Simulation summary

| formula | system | functional | remark | result |
|---|---|---|---|---|
| gaseous NiO(OH) | name: hydroxooxonickel | binary-encounter-Bethe (BEB) theory on Hartree-Fock orbitals with an ωB97M-V threshold | not checked against measurements; its ionization threshold is unsure; Hartree-Fock's electronic state may differ from DFT's | total cross section for ionization by electron impact at 12 eV 0.0880 Å²; total cross section for ionization by electron impact at 15 eV 0.482 Å²; total cross section for ionization by electron impact at 20 eV 1.49 Å²; total cross section for ionization by electron impact at 30 eV 3.18 Å²; total cross section for ionization by electron impact at 50 eV 4.94 Å²; total cross section for ionization by electron impact at 70 eV 5.63 Å² |
| the reaction Al(CH3)2Br* → Al(CH3)Br* + CH3* on Mo(321) | - | r2SCAN+rVV10//rev-vdW-DF2 | this method puts whole depositions too far uphill | ΔE$_{rxn}$ (species adsorbed separately) -0.59 eV |
| NH$_{2}$/H-terminated AlN(10-10) (one NH$_{2}$ on each surface Al, one H on each surface N) | band of the antisymmetric deformation of CH3 bonded to N (mixed with the antisymmetric deformation of CH3 bonded to C; scissor of CH2 bonded to C and N; 7 modes per cell) at the reacting site after the step N-H* + Hf(NEtMe)4 → N-Hf(NEtMe)3* + HNEtMe, simulation cell of 0.9 nm² | r2SCAN+rVV10 | noisy force constants; the product may have lower forms | intensity-weighted band center in the harmonic approximation 1481 1/cm; vibrational wavenumber in the harmonic approximation with hydrogen exchanged for deuterium 1069 1/cm |
| gaseous TiCl2(OEt) | name: dichloro(ethoxo)titanium | PBE0-D3(BJ)//ωB97X-D3(BJ) | not checked against measurements | vertical IP 8.33 eV; ionization energy (adiabatic) 8.03 eV; EA_v 0.79 eV; adiabatic electron affinity 1.29 eV; vertical detachment energy (VDE) of the anion 1.75 eV |